Computed values

amorphous In-Ga-Zn oxide (In:Ga:Zn = 4:2:3), O atom (bonded to 2 In, 1 Ga and 1 Zn; 2.77 Å from the defect) at an O vacancy with one H 3.7 Å away (charge -1; as H on metal; the missing O was bonded to 1 In, 1 Ga and 2 Zn; the metals nearest to the vacant site are Zn at 1.6 Å, In at 2.0 Å, In at 2.2 Å, Zn at 2.3 Å and Ga at 3.0 Å) by HSE06 on r2SCAN geometries (remark: such values missed their lab check; a learned potential made the glass; it may ionize in a larger cell; metals trap two of the electrons, and in HSE06 such forms are almost never as stable as charge +1) -> quadrupole coupling C_Q of ¹⁷O 2.06 MHz